Simulation summary

When the (11-20) surface of rhombohedral GaAlNP (R3m, no. 160) (10.3 Å slab) is calculated with r2SCAN, the surface energy γ is 0.33 J m⁻².
When the (001) surface of orthorhombic IrPt2 (Immm, no. 71) (8.3 Å slab) is calculated with PBE, the surface energy γ is 1.94 J m⁻².